Computed values

At the MS1 level, orthorhombic MgZnSn2O6 [Imm2] shows a mixing energy relative to ZnSnO3 and MgSnO3 in the Amm2 structure of 0.381 meV per atom.